Calculated properties

Formula & Functional & Result \\
\hline
AuPd (B$_{2}$) with Pd richness of 0 & VASP (PBEsol) & Φ$_{avg}$ 5.28 eV; facet-to-facet variation in work function 3 meV; mean surface stress 0.726 N/m \\
PtAl$_{2}$ (C$_{1}$) with Al richness of 0.75 & DFT (PBE) & Φ$_{avg}$ 4.18 eV; mean surface stress -0.466 N/m \\
YAg (B$_{2}$) with Ag richness of 0.2 & DFT (PBE) & Φ$_{avg}$ 3.23 eV; mean surface stress 0.776 N/m \\
Pd$_{3}$Au (L12, Au richness 1) & DFT (PBE) & Φ$_{avg}$ 5.22 eV; facet-to-facet variation in work function 12 meV; mean surface stress 0.656 N/m \\
Cu$_{3}$Au (L12, Au richness 1) & VASP (PBEsol) & Φ$_{avg}$ 5.00 eV; facet-to-facet variation in work function 37 meV; mean surface stress -0.916 N/m \\